Calculated properties

Compound & Space group & System & Method & Result \\
\hline
rhombohedral MoS₂ & - & point defect Re_{Mo} & DD-RSH-CAM & distance from the Re atom to its nearest neighbour, S (charge 0) 2.35 Å; displacement of the Re atom from the lattice site (charge 0) 0.09 Å \\
tungstenite (WS₂) & P6₃/mmc, no. 194 & point defect Re_{W} & HSE & distance from the Re atom to its nearest neighbour, S (charge 0) 2.35 Å; displacement of the Re atom from the lattice site (charge 0) 0.14 Å; distance from the Re atom to its nearest neighbour, S (charge -1) 2.32 Å; displacement of the Re atom from the lattice site (charge -1) 0.29 Å \\